{"compound": "reaction Ir(CH2CHCHCH2)(Cp)* → Ir(CH2CHCCH2)(Cp)* + H* on Ir(111) precovered with 7.4 O per nm²", "system": "simulation cell of 1.61 nm² in the surface plane", "method": "harmonic transition-state theory on r²SCAN+rVV10//rev-vdW-DF2", "remark": "the same calculation in rev-vdW-DF2 missed its lab check on clean surfaces' barriers; may be too fast, as any rise to the separated fragments isn't counted", "log10 of the forward rate constant in s⁻¹ (200 °C)": 8.4, "log10 of the forward rate constant in s⁻¹ (300 °C)": 9.4, "log10 of the forward rate constant in s⁻¹ (400 °C)": 10.0}
{"compound": "reaction MoF5* + SiI3* → MoF4* + SiFI3* on Mo/Si-terminated tetragonal MoSi2(110)", "method": "r²SCAN+rVV10//rev-vdW-DF2", "remark": "the same calculation in rev-vdW-DF2 missed its lab check; only an estimate, as no saddle converged; further bonds break past the saddle", "activation barrier from the separately adsorbed reactants [eV]": 0.79}
{"compound": "(CH3)3CNH2 on F/Ru(0001) at an F precoverage of 11.8 atoms/nm²", "system": "simulation cell of 1.02 nm² in the surface plane", "method": "RPBE//rev-vdW-DF2", "remark": "the same calculation in rev-vdW-DF2 missed its lab check on clean surfaces", "adsorption energy (negative if bound) [eV]": -0.54, "change in adsorption energy from the clean surface (positive if weaker) [eV]": -0.23}
{"compound": "monoclinic HfO2", "system": "Al_{Hf}-Ba_{Hf} pair, charge -3, atom: O with 1 Al at 1.78 Å, 1 Hf at 2.01 Å and 1 Ba at 2.43 Å, 1.8 Å from the defect", "method": "r²SCAN ΔSCF", "remark": "such values missed their lab check", "core-level O 1s binding-energy shift (relative to the same site in the perfect crystal) [eV]": -1.56, "core-level O 1s binding-energy shift (relative to the mean over O's sites in the perfect crystal) [eV]": -1.80, "initial-state part of the O 1s shift (relative to the same site in the perfect crystal) [eV]": -1.73, "final-state (screening) part of the O 1s shift (relative to the same site in the perfect crystal) [eV]": 0.17}
{"compound": "polar orthorhombic (Pca21) ZrO2 with S on 3.12% of the anion sites", "system": "stress-free, Zr32O62S2 cell, uniform polarization reversal through the tetragonal structure", "method": "LDA", "remark": "the same calculation in r2SCAN+rVV10 missed its lab check; the tetragonal structure is distorted; real films switch at far lower fields", "intrinsic coercive field from the path's steepest slope (forward) [MV/cm]": 19.9, "intrinsic coercive field from the path's steepest slope (backward) [MV/cm]": 19.3}
{"compound": "interstitially dissolved H in the subsurface region of RuAl(110) terminated by Al and Ru", "system": "8 H adatoms per cell (10.5 nm⁻²), the most weakly bound one moved to its preferred site between 2.15 and 4.3 Å deep while the rest remain adsorbed", "method": "rev-vdW-DF2", "height of H above the clean surface's top atoms [Å]": -3.61, "distance from H to the nearest Ru [Å]": 1.67, "distance from H to the nearest Al [Å]": 1.84, "distance from H to the nearest other H of the layer [Å]": 5.24, "Bader charge of H [e]": -0.50}
{"compound": "hexagonal La2O3", "space_group": "P-3m1, No. 164", "system": "F_{O}-N_{O} pair, charge -1, spin 1/2, on the O site with 6 La at a mean 2.73 Å and the O site with 4 La at a mean 2.39 Å, about Cs symmetry, nucleus: La with 7 O at 2.36 to 2.90 Å, with the most spin, mean of 2 alike", "method": "DD-PBE0 on HSE06 geometries", "remark": "this charge is never the stable one; the defect's images may have set the spin's place", "net spin on the atom (in its Voronoi cell) [electrons]": 0.102}
{"compound": "β-Ga2O3", "space_group": "C2/m, No. 12", "system": "Fe_{Ga}-Zr_{Ga} pair, charge +1, spin 5/2, on the Ga site with 6 O at a mean 2.00 Å and the Ga site with 6 O at a mean 2.00 Å, about C1 symmetry, nucleus: Fe with 6 O at 1.92 to 2.18 Å, part of the defect and with the most spin", "method": "HSE06", "net spin on the atom (in its Voronoi cell) [electrons]": 4.304, "net s spin on the atom (in its PAW sphere) [electrons]": 0.012, "net p spin on the atom (in its PAW sphere) [electrons]": 0.021, "net d spin on the atom (in its PAW sphere) [electrons]": 4.233}
{"compound": "As dangling bond backed by one each of As, Ga and In, with an O atom added, near the interface of Al2O3 on As-terminated In0.5Ga0.5As(001)", "system": "interface 1 (Al2O3 on the upper As-terminated In0.5Ga0.5As(001) face), 0.9 Å into the In0.5Ga0.5As", "method": "HISS", "remark": "one site in one model; a metastable level in HSE06; a lower structure may be missing; the passivant also bonds to other atoms; the passivant doesn't stay bonded at the defect; the defect moves or rebonds away from this site; the same calculation in HSE06 missed its lab check", "transition level above valence band of In0.5Ga0.5As (-1/-2) [eV]": 0.52}
{"compound": "3-layer stack of α-In2Se3-type In2S3 (fourfold side down) in AbBcA BcCaB CaAbC stacking", "system": "site order: bottom to top, uppercase = anion", "method": "rev-vdW-DF2 with spin-orbit coupling", "remark": "not checked against measurements; rough, as the gap is nearly or fully closed", "share of the conduction band minimum on layer 2 from the bottom [%]": 0.00, "share of the conduction band minimum on layer 3 from the bottom [%]": 99}
{"compound": "Si-Ge bond-breaking step in wet etching of SiGe (modeled by the SiH2(GeH3)-GeH3 cluster) by liquid water", "system": "pure water, 2 explicit water molecules added, direct reaction, no adduct formed", "method": "ωB97M-V/C-PCM//B3LYP-D4", "remark": "this method missed its lab check; no saddle was found, so a constrained structure stands in for it", "Gibbs energy of the first transition state relative to the separated reactants (Si-O forms, Si-Ge breaks and H transfer, 25 °C) [kJ/mol]": 146.1}
{"compound": "a 3-atom Ta cluster on α-cristobalite SiO2(101) with 2.4 OSiMe3 and 2.4 OH per nm²", "method": "r²SCAN+rVV10", "remark": "this method missed its lab check; reactions weren't searched for, so a lower one may exist", "energy of a form that breaks surface bonds, relative to the lowest intact form [eV]": -4.62}
{"compound": "Si dangling bond (backed by three C) with Sb in place of the Si near the interface of nitrided SiO2 on the polar faces of 4H-SiC", "system": "Si-face 4H-SiC(0001)/nitrided SiO2 interface 1, 0.7 Å on the 4H-SiC side", "method": "HSE06", "remark": "one site in one model", "net spin moment (charge state 0) [μB]": 0.00, "length of the Sb atom's shortest bond, to C (charge state 0) [Å]": 2.176, "intrinsic atomic orbital (IAO) charge of the Sb atom (charge state 0) [e]": 0.83}
{"compound": "monoclinic ZrO2", "system": "Ag_{Zr} defect, μ_tot(q = +1) = 0 μB, μ_tot(q = 0) = 1 μB", "method": "HSE06", "remark": "the same atoms are lower as another defect; the spin is unsure; one charge is never the lowest (negative U); such energies were too low in their lab check", "vertical emission energy if radiative (electron capture at charge +1) [eV]": 2.29}
{"compound": "bare Cu(100)", "system": "reaction N2H4 → NHNH2* + H* (dissociative adsorption), 1.01 nm² cell", "method": "transition-state theory on RPBE//r²SCAN+rVV10", "remark": "r2SCAN+rVV10 missed its lab check on barriers", "log10 of the rate of crossing the barrier in s⁻¹ (from the gas at 1 Torr, per free site, 200 °C)": -7.8, "log10 of the rate of crossing the barrier in s⁻¹ (from the gas at 1 Torr, per free site, 300 °C)": -6.2, "log10 of the rate of crossing the barrier in s⁻¹ (from the gas at 1 Torr, per free site, 400 °C)": -5.1, "log10 of the rate constant of crossing the barrier in s⁻¹ (from the adsorbed state, 100 °C)": -0.3, "log10 of the rate constant of crossing the barrier in s⁻¹ (from the adsorbed state, 200 °C)": 2.5}
{"compound": "GaAlSb2", "space_group": "P-4m2", "system": "Zr on Al's site, an ordered alloy", "method": "HSE06", "remark": "this method missed its lab check", "highest stable charge [e]": 1, "lowest stable charge [e]": 0.00}
{"compound": "a single Sn adatom on bare NiSi(010), in the setting Pnma, whose b is the shortest axis", "method": "r²SCAN+rVV10", "remark": "probably depends on the cell's size; the thin slab distorts; the surface is metastable, as it has a lower form", "distance to the nearest Si atom (at the easiest hop's saddle) [Å]": 2.56, "height above the clean surface's outermost atom (at the easiest hop's saddle) [Å]": 1.75, "Bader charge (at the easiest hop's saddle) [e]": 0.34, "magnitude of its Hirshfeld spin moment (at the easiest hop's saddle) [μB]": 0.00}
{"compound": "AlN", "system": "Y_{Al}-H_{i} pair, charge -1, atom: N with 3 Al at 1.82 to 1.88 Å and 1 Y at 2.18 Å, 2.2 Å from the defect", "method": "r²SCAN ΔSCF", "remark": "such values missed their lab check", "core-level N 1s binding-energy shift (relative to the perfect crystal) [eV]": -1.36, "initial-state part of the N 1s shift (relative to the perfect crystal) [eV]": -1.23, "final-state (screening) part of the N 1s shift (relative to the perfect crystal) [eV]": -0.13}
{"compound": "Ge-Ge bond cleavage in Ge(GeH3)(OH)2-GeH3 (a cluster model of germanium) by OH⁻ in aqueous solution", "system": "no further explicit waters, etchant at 1 mol/L, associative path", "method": "r²SCAN-D4/SMD//B3LYP-D4", "remark": "this method missed its lab check; with so few waters the barrier may be far off; ωB97M-V's barriers for Ge and SiGe are far above those from measured etch rates", "Gibbs energy barrier at 25 °C (largest rise from the reactants or any minimum reached first) [kJ/mol]": 42.8, "log10 of the Eyring rate per bond in s⁻¹ (25 °C, 1 mol/L of etchant)": 5.3}
{"compound": "Si", "system": "Ge_{Si}-Cl_{i} pair, μ_tot(q = +1) = 0 μB, μ_tot(q = 0) = 1 μB", "method": "DD-r²SCAN", "remark": "the pair isn't bound at some charges; such values missed their lab check", "relaxation energy (charge +1, from the geometry of charge 0) [eV]": 0.15, "Huang Rhys factor (charge +1, from the geometry of charge 0)": 6.0, "effective phonon energy (charge +1, along the +1/0 configuration coordinate) [meV]": 25, "effective phonon energy (charge 0, along the +1/0 configuration coordinate) [meV]": 13, "emission width at 0 K (hole capture at charge 0) [eV]": 0.18}
{"compound": "the reaction SiBrCH3* → CH3* + SiBr* on Si-terminated HfSi(210) (axes b < c < a)", "method": "harmonic transition-state theory on RPBE//rev-vdW-DF2", "log10 of the forward rate constant in s⁻¹ (200 °C)": -0.8, "log10 of the forward rate constant in s⁻¹ (300 °C)": 1.5, "log10 of the forward rate constant in s⁻¹ (400 °C)": 3.2, "log10 of the backward rate constant in s⁻¹ (300 °C, per site at unit coverages)": 10.9}
{"compound": "amorphous Ga-Zn oxide (Ga:Zn = 1:5)", "system": "Zn atom (bonded to 4 O; 2.47 Å from the defect) at an O vacancy holding two H (charge +2; as one H on metal and a hydroxyl; the missing O was bonded to 4 Zn; nearest metals Zn at 1.9 Å, Zn at 2.0 Å, Zn at 2.4 Å, Zn at 2.7 Å and Zn at 3.5 Å)", "method": "r2SCAN", "remark": "such values missed their lab check; a learned potential made the glass", "quadrupole coupling C_Q of ⁶⁷Zn [MHz]": 28.4, "field-gradient asymmetry η": 0.61}
{"compound": "the gas-phase silylation Ta(N(CH3)2)5 + Si2H6 → Ta(N(CH3)2)4(SiH3) + SiH3N(CH3)2", "method": "ωB97X-D3(BJ)", "Ta-N distance (reacting bond in the first reactant) [Å]": 2.02, "Ta-N Mayer bond order (reacting bond in the first reactant)": 1.10, "Hirshfeld charge on the Ta in the first reactant [e]": 0.73, "Si-Si distance (reacting bond in the second reactant) [Å]": 2.33, "Si-Si Mayer bond order (reacting bond in the second reactant)": 0.95, "Hirshfeld charge on the Si at the reaction site in the second reactant [e]": 0.2}
{"compound": "otherwise clean GaAs(111)A-2×2", "system": "reaction PH3(g) + Cl* → PH2* + HCl(g) (exchange with a surface group; the molecule's H atom bonds to the surface group's Cl atom, and the rest of the molecule stays on the surface) at a surface Ga atom, H* on an As next to the site, 1.66 nm² cell", "method": "r²SCAN+rVV10", "remark": "the saddle may be that of another motion", "zero-point correction to the activation barrier (from the adsorbed state) [eV]": -0.09, "zero-point correction to the transition-state energy (relative to the separated reactants) [eV]": -0.02}